Q: What does ωB97M-V//ωB97X-D3(BJ) give for gaseous Pd(OAc)2 (name: bis(acetato)palladium)?
A: The weight of Pd-centered 4d orbitals in the relaxed anion's excess-electron orbital is 65 %, the weight of O-centered 2p orbitals in the relaxed anion's excess-electron orbital is 30 % and the root-mean-square orbital radius r_rms of the excess electron (relaxed anion) is 1.6 Å.

Task: estimate the rev-vdW-DF2 result for CH3NHCH2 on Ni-terminated δ-Ni2Si(100), axes b < a < c.
Answer: d_min(C–Ni), adsorbate C to surface Ni 1.98 Å, d_min(N–Ni), adsorbate N to surface Ni 2.01 Å, longest carbon-hydrogen bond length in the adsorbate 1.11 Å, longest carbon-nitrogen bond length in the adsorbate 1.49 Å and internal N-H bond length of the adsorbate 1.03 Å